Simulation summary

Q: What does PBE+D3(BJ) give for AlB$_3$P$_4$ (C2/m, monoclinic)?
A: The mean distance from the P site to its first shell of neighbours is 1.869 Å.